{"compound": "gaseous Mo(SiMe3)F5", "system": "name: pentafluoro(trimethylsilyl)molybdenum", "method": "ωB97M-V//ωB97X-D3(BJ)", "remark": "spin-contaminated; lacks the spin-orbit correction; the neutral has a lower form", "energy change of the anion on relaxation from the neutral geometry (anion consists of weakly bound fragments) [eV]": -1.38}
{"compound": "gaseous FeI2(CO)3", "system": "name: tricarbonyldiiodoiron", "method": "ωB97M-V//ωB97X-D3(BJ)", "remark": "a ground state's spin is unsure", "anion relaxation energy (E_relaxed − E_neutral geometry) [eV]": -0.55}